{"formula": "MgCdCa8Se10", "sg": "P3m1", "xc": "MACE-MPA-0 (machine-learned potential)", "bulk elastic modulus [GPa]": 41}
{"formula": "SnTiS₂Se₂", "sg": "No. 10", "xc": "PBE+D3(BJ)", "mass per unit volume [g cm⁻³]": 4.904, "average nearest-neighbor distance [Å]": 2.508, "lattice parameter a [Å]": 5.781, "unit-cell parameter b [Å]": 3.559, "c-axis length [Å]": 6.397, "conventional unit cell angle β [°]": 91.23}
{"formula": "CsPbFBr₂", "sg": "No. 123", "case": "-1.5% uniaxial strain along [110]", "xc": "MACE-MPA-0+D3(BJ) (machine-learned potential)", "strain energy per atom [meV per atom]": 0.415, "σ (uniaxial, tension positive) [GPa]": -0.247}
{"formula": "Mn₄GaAlB₄", "sg": "No. 12", "case": "+1.5% biaxial strain in the (010) plane, other dimensions held", "xc": "DFT-PBEsol", "net spin moment [μB/atom]": 0.20}
{"formula": "Nb6AlSb", "sg": "Pm-3", "xc": "LAK", "atomic volume [Å3/atom]": 19.0}
{"formula": "PbGe₂C", "sg": "No. 156", "case": "at 2 GPa", "xc": "rev-vdW-DF2", "volume change [%]": -2.764}
{"formula": "C", "sg": "Fd-3m", "case": "+2% biaxial strain in the (001) plane", "xc": "AIREBO (force field)", "remark": "without LO-TO splitting", "maximum zone-center phonon frequency (no LO-TO splitting) [cm^-1]": 1589, "experiment": "unstrained C (diamond, Fd-3m): highest zone-centre phonon = 1332 cm⁻¹ (single crystal, T2g, Raman)"}
{"formula": "In₂AlSb₃", "sg": "No. 119", "xc": "HSE06@PBE", "calculated band-gap energy [eV]": 0.77}
{"formula": "WNb₂VO₈", "sg": "No. 6", "case": "-3% uniaxial strain along [100]", "xc": "DFT-PBEsol", "remark": "doubtful", "net spin moment [μB/atom]": 0.14}
{"formula": "PtNiGe2", "sg": "P21/c", "xc": "DFT-PBE", "average DOS within approximately ±0.4 eV of the Fermi level [states/eV per atom]": 0.297}
{"formula": "tetragonal PbTiO₃", "sg": "No. 99", "xc": "DFT (LDA)", "calculated band-gap energy [eV]": 1.52}
{"formula": "LiBiTiSnO₆", "sg": "No. 146", "case": "+0.75% uniaxial strain along [11-20]", "xc": "DFT-PBEsol", "CBM effective mass [m_0]": 3.18}
{"formula": "NaLiTaNbO₆", "sg": "No. 5", "case": "-1.5% uniaxial strain along [001], other dimensions held", "xc": "DFT-PBE", "calculated band-gap energy [eV]": 3.84}
{"formula": "NbFeCoSi", "sg": "No. 216", "case": "+3% uniaxial strain along [110], other dimensions held", "xc": "DFT-PBEsol", "net spin moment [μB/atom]": 0.49}
{"formula": "LiCa₂ReO₆", "sg": "No. 225", "xc": "DFT-PBE", "formation energy [eV per atom]": -2.33}
{"formula": "Sn₂GeSiO₈", "sg": "No. 6", "case": "-3% biaxial strain in the (001) plane", "xc": "DFT-PBEsol", "orientationally averaged effective hole mass (harmonic average) [m_0]": 2.190, "strain energy per atom [meV per atom]": 18.12, "direction-averaged in-plane stress σ_ip (positive for tension) [GPa]": -9.292}
{"formula": "TiNi₁₅Al₄", "sg": "No. 123", "case": "+0.75% biaxial strain in the (110) plane", "xc": "DFT-PBEsol", "lattice parameter a [Å]": 3.535, "c-axis length [Å]": 17.69, "mass per unit volume [g cm⁻³]": 7.782, "average nearest-neighbor distance [Å]": 2.484, "distance from aluminum to the closest atom in its first coordination shell [Å]": 2.484, "longest Al–neighbour distance in the first coordination sphere [Å]": 2.516}
{"formula": "Mn6GaSn", "sg": "P-6m2", "case": "spins alternating (0001) planes", "xc": "DFT-PBEsol", "remark": "doubtful", "net spin moment [μB/atom]": 0.06}
{"formula": "PtTiSi₂", "sg": "No. 31", "xc": "DFT-PBEsol", "average DOS within approximately ±0.2 eV of the Fermi level [states/eV per atom]": 0.360}
{"formula": "CuPt-type In₀.₅Ga₀.₅P", "case": "+1.5% uniaxial strain along [0001]", "xc": "HSE06@PBE", "calculated smallest direct gap [eV]": 1.391, "experiment": "unstrained In0.5Ga0.5P (CuPt-ordered, R3m): band gap = 1.85 eV (298 K, ordered alloy, smallest gap observed)"}
{"formula": "PbGe7", "sg": "Pmm2", "xc": "GFN1-xTB (tight binding)", "bulk elastic modulus [GPa]": 64}
{"formula": "WCrO₆", "case": "isolated sheet", "xc": "r²SCAN+rVV10", "calculated band-gap energy [eV]": 1.20}
{"formula": "In₄Te₂SeS", "sg": "No. 156", "xc": "PBE+D3(BJ)", "formation energy [eV per atom]": -0.37}
{"formula": "Li4CuAsF3", "sg": "P6/mmm", "xc": "PET-MAD-S 1.6 (machine-learned potential)", "Voigt–Reuss–Hill shear modulus [GPa]": 17.57, "Hill Young's modulus E_H [GPa]": 46.37, "stiffness matrix element C11 [GPa]": 68.93, "stiffness matrix element C12 [GPa]": 25.01, "stiffness matrix element C13 [GPa]": 22.24, "stiffness matrix element C33 [GPa]": 117.8}
{"formula": "PbHfH₆", "sg": "No. 166", "case": "on the lattice of BaHfH6", "xc": "DFT-PBEsol", "average DOS within approximately ±0.2 eV of the Fermi level [states/eV per atom]": 0.268}
{"formula": "Sn₆MgZnO₈", "case": "isolated sheet", "xc": "DFT-HSE06", "calculated smallest direct gap [eV]": 3.657}
{"formula": "TiNbAl₆", "sg": "No. 65", "case": "-1.5% uniaxial strain along [100]", "xc": "optB88-vdW", "average DOS within approximately ±0.2 eV of the Fermi level [states/eV per atom]": 0.320, "strain energy per atom [meV per atom]": 3.061, "σ (uniaxial, tension positive) [GPa]": -4.279}
{"formula": "YScGa₂N₄", "sg": "No. 8", "case": "on the lattice of YScAl2N4", "xc": "DFT (LDA)", "orientationally averaged effective hole mass (harmonic average) [m_0]": 0.585}
{"formula": "InB₃N₂P₂", "sg": "No. 156", "xc": "rev-vdW-DF2", "average DOS within approximately ±0.2 eV of the Fermi level [states/eV per atom]": 0.224}
{"formula": "In2TeSe", "sg": "P63mc", "xc": "GW (G0W0@PBE)", "calculated band-gap energy [eV]": 0.63}
{"formula": "SrCo2Re2O7", "sg": "R32", "xc": "PBE+U", "formation energy [eV per atom]": -1.54}
{"formula": "K2P4S7", "sg": "C2/c", "xc": "HSE06@PBE", "calculated smallest direct gap [eV]": 2.508}